First-principles data

At the SCAN level, Sr2AuAs (space group R3m) (remark: doubtful: it includes the strain energy of another functional's geometry) shows a total-energy difference E − E_Fm-3m of 96.97 meV per atom.
At the PBEsol level, Li2O (space group P4_2/mnm) (input structure in space group P42/mnm) shows a total-energy difference E − E_Fm-3m of 63.28 meV per atom.
According to WC, TiCu2Ga (space group F-43m) (remark: doubtful: it includes the strain energy of another functional's geometry) has a total-energy difference E − E_Fm-3m of 52.53 meV per atom.
According to OFR2, ZrGe (space group F-43m) has a total-energy difference E − E_Fm-3m of 998.4 meV per atom.
According to rSCAN, Cu3Al (space group I4/mmm) (remark: doubtful: it includes the strain energy of another functional's geometry) has a total-energy difference E − E_Fm-3m of -12.96 meV per atom.
At the HSE06 level, Sr2AuSb (space group Amm2) (remark: doubtful: it includes the strain energy of another functional's geometry) shows a total-energy difference E − E_Fm-3m of 37.07 meV per atom.
According to PBEsol, SrHfF6 (space group Fm-3m) (input structure in space group R-3) has a total-energy difference E − E_Fm-3m of 0.00 meV per atom.
According to LDA, Sr2AuP (space group R3m) (remark: doubtful: it includes the strain energy of another functional's geometry) has a total-energy difference E − E_Fm-3m of 115.6 meV per atom.